Simulation summary

compound; case; theory; remark; isotropic component of the aluminum-27 hyperfine interaction [MHz]; b(²⁷Al) = (A∥ − A_iso)/2 [MHz]
w-AlN; substitutional O on the N site complexed with substitutional Ga on the Al site, charge 0, spin 1/2, about Cs symmetry, nucleus: Al with 4 N at 1.89 to 1.90 Å, 5.34 Å from the atom with the most spin, mean of 2 alike; DD-PBE0 on HSE06 geometries; "this charge is never the stable one; the isotropic part lacks core polarization"; 7.37; 0.40